Simulation summary

Crystal & System & Method & Remark & Result \\
\hline
pristine α-Al2O3(0001) & surface Al atom (bonded to 3 O, and to C of the adsorbate; 0.2 Å above the adsorbate-free surface's top heavy atom) beside intact adsorbed CO, coverage 0.73 per nm² & r2SCAN ΔSCF on r2SCAN+rVV10 geometries & - & aluminum 2p3/2 core-electron binding energy shift (ΔCEBE) from the same level in the substrate 0.11 eV; initial-state contribution to the Al 2p3/2 core-level shift relative to the substrate peak -0.33 eV; final-state relaxation term in BE(Al 2p3/2) − BE(substrate Al 2p3/2) 0.44 eV \\
AlN(0001), with NH2 on three in four of the top Al atoms and NH3 on the rest & surface Al atom (bonded to 3 N, and to F of the adsorbate; 2.0 Å below the adsorbate-free surface's top heavy atom) beside reacted F2 (split into HF (with H from the slab, with no bond to the surface) and F (on Al)), coverage 1.00 per nm² & HSE06 ΔSCF on r2SCAN+rVV10 geometries & its lab check passed, but had no case like this; the slab has an unscreened polarization field; the slab's own field lowers the top's lines by roughly 0.55 eV against the substrate's; other products may be lower & aluminum 2p3/2 core-electron binding energy shift (ΔCEBE) from the same level in the substrate 0.15 eV \\
H-covered Si(100)-p(2×1) with all dimers doubly occupied (one H per dimer Si) & Al atom (in C4H10AlO; bonded to O and C, and to Si of the surface) of the adsorbed product of the step Si-H* + AlMe2(OiPr) → Si-AlMe(OiPr)* + CH4, coverage 0.85 per nm² & HSE06 ΔSCF on r2SCAN+rVV10 geometries & not checked against measurements; the product may have lower forms & Al 2p3/2 core-level shift relative to Al bonded to O and 2 C in gas-phase AlMe2(OiPr) -1.26 eV \\
pristine RuAl(110) & surface Al atom (bonded to 6 Ru and 4 Al, and to O of the adsorbate; level with the adsorbate-free surface's top heavy atom) beside intact adsorbed acetylacetone (enol), coverage 1.00 per nm² & PBEsol ΔSCF on r2SCAN+rVV10 geometries & its lab check passed, but had no case like this & aluminum 2p3/2 core-electron binding energy shift (ΔCEBE) from the same level in the substrate 0.61 eV \\
pristine NiAl(110) & surface Al atom (bonded to 6 Ni and 4 Al, and to N of the adsorbate; level with the adsorbate-free surface's top heavy atom) beside intact adsorbed Co(CO)3(NO), coverage 1.08 per nm² & RPBE ΔSCF on r2SCAN+rVV10 geometries & its lab check passed, but had no case like this & aluminum 2p3/2 core-electron binding energy shift (ΔCEBE) from the same level in the substrate 0.00 eV \\